DFT results

trigonal CaZn2Sb2 in P-3m1, Te_{Sb}, 1 of 12 replaced by vdW-DF-cx → average DOS within approximately ±0.4 eV of the Fermi level 0.160 states/eV per atom
Mo3ReSe8 in Pmm2, Bi substituting for Mo (site 1 of 3), 1 in 6 by r²SCAN → average DOS within approximately ±0.4 eV of the Fermi level 0.465 states/eV per atom
Ti8N5 in P-4m2, O substituting for N (site 2 of 4), 1 in 10 by r²SCAN → average DOS within approximately ±0.4 eV of the Fermi level 0.570 states/eV per atom
tetragonal Te in P4/mmm, Se_{Te} (site 1 of 2), 12.5% Se doping by PBE+D3 → average DOS within approximately ±0.4 eV of the Fermi level 0.562 states/eV per atom
tetragonal VNbO4 in I-4m2 by AM05 → average DOS within approximately ±0.4 eV of the Fermi level 0.539 states/eV per atom, spin polarisation near the Fermi level 86.12 %, largest atomic spin magnetic moment 1.616 μ_B
A15 Nb3Ga by r²SCAN → average DOS within approximately ±0.4 eV of the Fermi level 1.183 states/eV per atom
hexagonal HfSTe in P-6m2, Vac_{Te}×, 24-atom host supercell by r2SCAN+rVV10 → average DOS within approximately ±0.4 eV of the Fermi level 0.495 states/eV per atom
Sr2ZnBi2 in Ibam by optB88-vdW → average DOS within approximately ±0.4 eV of the Fermi level 0.127 states/eV per atom
hexagonal Si2GeC in P63mc, N_{C}, 1 of 8 replaced by DFT-LDA → average DOS within approximately ±0.4 eV of the Fermi level 0.215 states/eV per atom
hexagonal Hf3Zr5N8 in P-6m2 by r²SCAN → average DOS within approximately ±0.4 eV of the Fermi level 0.243 states/eV per atom
ScLiSn in F-43m, Cd substituting for Li, 1 in 8 by revPBE → average DOS within approximately ±0.4 eV of the Fermi level 0.273 states/eV per atom
orthorhombic HfTi2VO8 in Cmm2, Va_{O}× (site 4 of 4), 24-atom host supercell by GGA-PBEsol → average DOS within approximately ±0.4 eV of the Fermi level 0.316 states/eV per atom, spin polarisation near the Fermi level 81.04 %, total spin moment ms of the cell 4 μ_B, largest atomic spin magnetic moment 1.203 μ_B
(010) MnP-type PdGe surface in Pnma, 7.1 Å thick by r2SCAN+rVV10 → average DOS within approximately ±0.4 eV of the Fermi level 0.403 states/eV per atom
tetragonal WB by DFT-LDA → average DOS within approximately ±0.4 eV of the Fermi level 0.305 states/eV per atom
zinc-blende SnGe by SCAN (remark: doubtful) → average DOS within approximately ±0.4 eV of the Fermi level 0.060 states/eV per atom
orthorhombic Hf2TaC3 in Immm by GGA-PBEsol → average DOS within approximately ±0.4 eV of the Fermi level 0.227 states/eV per atom